First-principles data

Calculations on an F atom (bonded to 2 Hf of the surface) of reacted HF (split into F (on Hf) and H (on Cl)) on chlorinated monoclinic HfO2(-111), with 2.3 terminal Cl and 6.9 bridging Cl per nm² (coverage 0.76 per nm²) with r²SCAN ΔSCF on r²SCAN+rVV10 geometries (remark: its lab check passed, but had no case like this; other products may be lower) yield an E_B(F 1s) (adsorbate-free surface E_vac = 0, calibrated to one experimental line) of 691.24 eV.